DFT results

With r2SCAN meta-GGA, we obtain for a neutral V_Co center (site 1 of 3) in Co7Pd [P-6m2, #187] (24 atoms per supercell) a density of states within about 0.4 eV of the Fermi energy of 0.810 states/eV per atom, a spin polarization P close to the Fermi level of -68.79 %, a net spin magnetic moment per cell of 37.97 μ_B and a maximum local spin moment of 2.008 μ_B.
Calculations on the (100) surface of Y2InSn2 [P4/mbm] (15.4 Å film) with OFR2 yield a vacuum work function of 3.35 eV.
Calculations on Co8ZnCdSi6 [R3, #146] with PET-OMat-S (machine-learned potential) yield a VRH shear modulus G of 79.06 GPa, a VRH-averaged elastic modulus E of 207.2 GPa, an elastic stiffness c11 of 294.4 GPa, an elastic stiffness c12 of 133.3 GPa, an elastic stiffness c13 of 126.0 GPa and an elastic stiffness c33 of 278.1 GPa.
With DFT (PBEsol), we obtain for a W_Nb center in TiNbGe [I4/mmm, #139] (1/10 substitution) a ΔE_sub of 0.47 eV.
With MACE-MPA-0 (machine-learned potential), we obtain for a (11-20)-oriented surface of CoNiCu2 [R-3m, #166] (t_film = 6.2 Å) a surface energy per unit area of 2.00 J/m2.
Calculations on a (110)-oriented surface of MgHfZrAg [P4mm, #99] (t_film = 4.5 Å) with DFT-LDA yield a vacuum work function of 3.86 eV.
Calculations on Pd3ZnIn2 [P4/mmm, #123] with r2SCAN meta-GGA yield a density of states within about 0.4 eV of the Fermi energy of 0.351 states/eV per atom.
With DFT (PBEsol), we obtain for Eu substituting for Ba (10-fold site) in BaHBr2 [P2/m] (1 in 8) a ΔE_sub of 0.78 eV.